DFT results

| crystal | space group | case | theory | remark | result |
|---|---|---|---|---|---|
| HfZr3O8 | P-4m2 | - | r2SCAN | - | calculated lowest direct bandgap 4.687 eV |
| MgCu2-type SrAl2 | Fd-3m | - | SevenNet-0 (machine-learned potential) | - | atomic volume 23.7 Å³ per atom |
| Fe2MnAlO6 | P4/mmm | under 8 GPa | HSE06 | - | largest atomic spin magnetic moment 3.839 μ_B |
| SrHfO3 | R3m | - | PBE | doubtful | mean nearest-neighbor separation 2.194 Å |
| Cs2Tl2Br3Cl3 | Fmm2 | -1.6% uniaxial strain along [010] | PBEsol | doubtful: the gap is so narrow that the bands may be inverted | effective mass of electrons 0.21 mₑ |
| Co2Pd | P-3m1 | - | PBEsol | - | DOS within ~0.2 eV of E_F 0.849 states/eV per atom; avg. Fermi velocity v_F 3.827 10⁵ m/s; spin polarization near E_F -59.45 %; largest atomic spin magnetic moment 1.751 μ_B |
| Cu2GePSb | P4mm | - | revPBE | - | DOS within ~0.2 eV of E_F 0.329 states/eV per atom |
| SnGe | Cm | - | r2SCAN | - | DOS within ~0.4 eV of E_F 0.107 states/eV per atom |
| Y2Sc3N5 | I4/mmm | - | PBEsol | - | a-axis length 3.295 Å; lattice parameter c 23.09 Å; density ρ 5.072 g/cm3; mean nearest-neighbor separation 2.238 Å |
| LaIn2N3 | P-3m1 | - | r2SCAN | - | atomic volume 14.5 Å³ per atom |
| MoSi2-type AlAu2 | - | - | PBE+SOC | - | DOS within ~0.2 eV of E_F 0.235 states/eV per atom; avg. Fermi velocity v_F 11.45 10⁵ m/s |
| Sc2TaNbO8 | Pnc2 | - | PBEsol | - | atomic volume 11.5 Å³ per atom |
| InAl2P3 | P3m1 | - | LDA (VWN) | - | m_h* (harmonic average over directions) 0.287 mₑ |
| Sr3HfMn2O9 | P4mm | -0.75% biaxial strain in the (001) plane | PBEsol | - | DOS within ~0.4 eV of E_F 0.341 states/eV per atom; spin polarization near E_F -13.79 %; largest atomic spin magnetic moment 2.634 μ_B; strain energy 0.218 meV per atom; average in-plane normal stress (+ tensile, − compressive) -1.028 GPa |
| TiCo2Bi | Fm-3m | lattice parameters set to TiCo2Sn values | LDA | - | total magnetic moment per atom 0.00 μ_B/atom |
| Sn3STe2 | P-3m1 | uniaxial strain ∥ [0001]: +2% | PBEsol | - | atomic volume 28.6 Å³ per atom |